{"compound": "PbGe4O9", "space_group": "C2", "method": "HSE06", "calculated minimum direct band gap [eV]": 5.40}